CO2 adsorbed on β-Si3N4(0001) with 6.0 NH2 and 6.0 NH per nm², coverage 0.67 per nm², intact; r2SCAN+rVV10; shortest nonbonded distance from adsorbate C to surface N: 3.02 Å; largest change in C-O bond length on adsorption: 0.003 Å